Calculated properties

slab model of the antipolar orthorhombic Pbca HfO<sub>2</sub> (001) surface (free-standing, 6 cation layers), Miller indices referred to the 10.0 × 5.2 × 5.0 Å cell, unpassivated, 1 Ti_Hf per 52 Å² surface cell, dopants in the middle layers by r2SCAN+rVV10 (remark: not checked against measurements) -> solution energy relative to rutile TiO<sub>2</sub> and monoclinic HfO<sub>2</sub> 0.336 eV per Ti, doping-induced change in vacuum-level offset (absolute value) 0.20 eV